DFT results

crystal	symmetry	method	formation energy per atom [eV per atom]
Au₂Br₈Sn	C2/m	rev-vdW-DF2	-0.27